Task: estimate the DFT-LDA result for wurtzite AlN with Mg on 4.17% of the cation sites and O on 4.17% of the anion sites (stress-free, one quasi-random Al46Mg2N46O2 cell) (remark: not checked against measurements).
Answer: a-axis lattice constant 3.097 Å and cell length c 4.948 Å

Q: What does r2SCAN meta-GGA give for polar orthorhombic (Pca21) HfO2 with Y on 12.5% of the cation sites and F on 6.25% of the anion sites (stress-free, one quasi-random Hf28Y4O60F4 cell) (remark: not checked against measurements)?
A: The a-axis lattice constant is 5.274 Å, the lattice constant b is 5.076 Å and the cell length c is 5.116 Å.

As measured, ScAg (Pm-3m) has a = 3.412 Å (CsCl type, 298 K).
Q: What does RPBE give for CsCl-type ScAg?
A: The cell parameter a is 3.479 Å.

Task: estimate the DFT (PBEsol) result for anatase-type TiO2 with Ti-site co-doping by 2 La and 1 Mo per 8 formula units (relaxed to zero stress, lowest-energy configuration sampled, SG P1, axes as in ideal anatase, a ≤ b) (remark: not checked against measurements; the anatase cell is probably only metastable; the anatase cell is partly reconstructed).
Answer: a-axis lattice constant 3.789 Å, lattice parameter b 3.903 Å, unit-cell dimension c 10.842 Å, V_cell/Z 39.36 Å^3 and largest absolute difference between a cell angle and 90° 10.2 deg

Q: What does DFT-LDA give for perovskite SrTiO3 with 4 Ca for Sr in 8 formula units (one quasi-random cell, (001) film at +3% biaxial strain, space group Pm, pseudocubic axes a ≤ b) (remark: not checked against measurements; for one orientation of the dopants)?
A: The a-axis lattice constant is 3.937 Å, the lattice parameter b is 3.937 Å, the unit-cell dimension c is 3.728 Å and the V_cell/Z is 57.79 Å^3.

Experimentally, NiZn (P4/mmm) has a = 2.751, c = 3.211 Å (tetragonal).
Task: estimate the RPBE result for beta1-NiZn [P4/mmm].
Answer: cell parameter a 2.7431 Å and cell length c 3.3174 Å

In the lab, Ag3O (P-31m) shows a = 5.32, c = 4.95 Å.
Task: estimate the r2SCAN meta-GGA result for Ag3O [P-31m].
Answer: cell parameter a 5.322 Å and cell length c 4.972 Å

Task: estimate the r2SCAN meta-GGA result for orthorhombic Pca2_1 ZrO2 doped with Si on 3.12% of the cation sites, with uncompensated vacancies on 3.12% of the O sites (zero external stress, random alloy modelled by one Zr31SiO62 SQS) (remark: not checked against measurements).
Answer: a-axis lattice constant 5.284 Å, lattice constant b 5.055 Å and cell length c 5.058 Å

Q: What does r2SCAN meta-GGA give for Mg-doped wurtzite BeO with Mg on 4.17% of cation sites (zero external stress, random alloy modelled by one Be46Mg2O48 SQS) (remark: not checked against measurements)?
A: The a-axis lattice constant is 2.717 Å and the cell length c is 4.400 Å.

Q: What does r2SCAN+rVV10 give for Be-doped wurtzite ZnO with Be on 25% of cation sites ((0001)-oriented film at -2% biaxial strain, single Zn36Be12O48 special quasirandom structure) (remark: not checked against measurements)?
A: The a-axis lattice constant is 3.027 Å and the cell length c is 5.067 Å.

Q: What does DFT-LDA give for wurtzite Al0.75Sc0.25N with In on 16.7% of the cation sites (stress-free, one quasi-random Al28Sc12In8N48 cell) (remark: not checked against measurements)?
A: The a-axis lattice constant is 3.258 Å and the cell length c is 5.105 Å.

Task: estimate the r2SCAN meta-GGA result for orthorhombic Y3 Zn11 [Immm, orthorhombic] (cell setting with a < b < c).
Answer: cell parameter a 4.322 Å, lattice parameter b 8.825 Å and cell length c 12.797 Å